Simulation summary

Cl/Si(100)-(2×1) (1 Cl per dimer atom) vs a-SiO2 (OH density 4.1 nm⁻²), initial uptake of GeCl4 with no inhibitor, partial pressure of the precursor: 10 Pa by transition-state theory on rev-vdW-DF2//r2SCAN+rVV10 (no better than guessing on published processes) (remark: this method missed its lab check on sticking probabilities; first steps on ideal surfaces, not a film's selectivity; one patch of a glass that a learned potential made; the limits are for a further step that takes 1 s or no time; the reference surface relaxed to a lower form; the slab has a lower form; this approach missed its lab check on selectivity; uptake on Cl-terminated Si may be too high; uptake on SiO2 may be too high) → lower limit on log10 of the uptake rate on Cl-terminated Si normalized to that on SiO2 at 400 °C -18.0, lower limit on log10 of the uptake rate on Cl-terminated Si normalized to that on SiO2 at 500 °C -17.3, lower limit on log10 of the uptake rate on Cl-terminated Si normalized to that on SiO2 at 600 °C -16.7, upper bound on log₁₀[r_uptake(Cl-terminated Si)/r_uptake(SiO2)] at T = 400 °C -8.6, upper bound on log₁₀[r_uptake(Cl-terminated Si)/r_uptake(SiO2)] at T = 500 °C -7.4, upper bound on log₁₀[r_uptake(Cl-terminated Si)/r_uptake(SiO2)] at T = 600 °C -6.5